DFT results

Crystal & Symmetry & Case & Theory & Remark & Result \\
\hline
tetragonal Ti$_4$IrCu & No. 123 & - & PBEsol & without LO-TO splitting & maximum zone-center phonon frequency (no LO-TO splitting) 336 cm^-1 \\
monoclinic Au$_7$Al$_5$ & No. 12 & silver-for-gold substitution (next to 4 Al and 9 Au), 1/21 substitution & r2SCAN & - & lattice parameter a 13.44 Å; b lattice parameter 3.299 Å; cell parameter along the c axis 10.56 Å; mean distance between the dopant and its 13 nearest neighbours 2.942 Å; relative variation of the volume per atom -0.090 % \\
BiSbSe2Cl2 & Pm & - & r2SCAN+D3(BJ) & - & volume 29.4 Å3/atom \\
orthorhombic Zr$_5$TiZn$_6$ & No. 65 & - & HSE06 & - & computed band gap 0.00 eV \\
rhombohedral Sc$_6$NbO$_{12}$ & No. 148 & neutral scandium vacancy, 38-atom supercell, elemental reference states & HSE06 & doubtful: it includes the strain energy of another functional's geometry & formation energy 11.51 eV \\
monoclinic Fe$_3$Pt$_5$ & No. 10 & nickel-for-iron substitution (next to 2 Fe and 10 Pt), 1/12 substitution & MACE-MPA-0 (machine-learned potential) & - & substitution energy 0.31 eV \\
Li$_2$PbO$_3$ & - & (010)-oriented film, approximately 14 Å thick, with Zr on the outermost Pb sites & HISS+SOC & - & computed lowest direct band-gap energy E$_{dir}$ 2.673 eV \\
rhombohedral La$_2$FePdO$_6$(11-20) surface & No. 148 & 8.5 Å thick film & HSE06 & not the ground state & electron affinity (EA) 5.06 eV \\
Ba3As2O8 & R-3m & P substituting for O (2-fold site), 1 in 16 & r2SCAN & - & net spin magnetisation per cell 1 μ_B \\
tetragonal Ag$_3$Cu$_2$ & No. 139 & - & HSE06 & - & DOS within ~0.2 eV of E$_F$ 0.230 states/eV per atom \\
hexagonal Ba$_5$Ga$_5$Sn & No. 187 & yttrium-for-barium substitution (14-fold site), 1/15 substitution & LDA & doubtful: it includes the strain energy of another functional's geometry & substitution energy 0.33 eV \\
hexagonal YFe$_6$Si$_6$(10-11) surface & No. 191 & 11.1 Å thick film & PET-OMat-S (machine-learned potential) & - & surface formation energy 1.86 J m-2 \\